Calculated properties

Fe1 Mn5 Sn2 in Amm2, +1% uniaxial strain along [010] by PET-OMat-S (machine-learned potential) → strain energy per atom 0.877 meV per atom, axial stress under uniaxial loading (tensile positive) 2.166 GPa